{"formula": "cubic GaScLa2O6", "sg": "Fm-3m", "case": "at 5 GPa", "xc": "DFT (PBEsol)", "unit cell dimension a [angstrom]": 7.819, "D_calc [g/cm^3]": 6.787, "mean NN distance [angstrom]": 2.091, "shortest La–neighbor distance in the first coordination shell [angstrom]": 2.765, "longest center-to-vertex distance in the La coordination polyhedron [angstrom]": 2.765, "ΔV/V0 [%]": -2.535}
{"formula": "monoclinic Co3NaF7", "sg": "C2/c", "xc": "r2SCAN meta-GGA", "highest spin moment of any atom [μ_B]": 2.780}
{"formula": "trigonal HgPbS2", "sg": "P3m1", "xc": "DFT-LDA", "hole effective mass mh* harmonically averaged over directions [mₑ]": 0.565}
{"formula": "cubic Ga3Er", "sg": "Pm-3m", "case": "at 15 GPa", "xc": "AM05+U", "net magnetic moment μ [μB/atom]": 0.75}
{"formula": "hexagonal WVS4", "sg": "P-6m2", "xc": "PBE+D3(BJ)", "D_calc [g/cm^3]": 5.937, "mean NN distance [angstrom]": 2.373, "unit cell dimension a [angstrom]": 3.146, "unit cell dimension c [angstrom]": 11.85, "mean V-site bond distance (CN = 6) [angstrom]": 2.342}
{"formula": "rhombohedral PCl3", "sg": "R-3", "case": "at 1 GPa", "xc": "DFT-LDA", "remark": "doubtful: it relaxed to a cell whose proportions differ from the given one's by over 8%", "calculated band-gap energy [eV]": 3.00}
{"formula": "orthorhombic SnZnNa2O4", "sg": "C222_1", "xc": "DFT (PBEsol)", "CBM effective mass [mₑ]": 0.32}
{"formula": "tetragonal ordered SnS0.2Te0.8", "sg": "I4/mmm", "case": "at 1.5 GPa", "xc": "DFT (PBE)", "unit cell dimension a [angstrom]": 4.420, "unit cell dimension c [angstrom]": 31.11, "D_calc [g/cm^3]": 6.210, "mean NN distance [angstrom]": 3.040, "mean Sn-site bond distance (CN = 6) [angstrom]": 3.124}